HgNiSe2 [I4/mcm, #140] was studied in r2SCAN+rVV10, where its site magnetic moment (max.) equals 0.67 μB, its magnetization equals 0.00 T, its abs((N_↑ − N_↓)/(N_↑ + N_↓)) at EF equals 0.00 % and its FM stabilisation energy against the most favourable competing order equals -9 meV per magnetic atom.
Within r2SCAN+U, SrBiCdFeO6 [Pc] is found to have a site magnetic moment (max.) of 3.95 μB, a magnetization of 0.00 T and a FM stabilisation energy against the most favourable competing order of -56 meV per magnetic atom.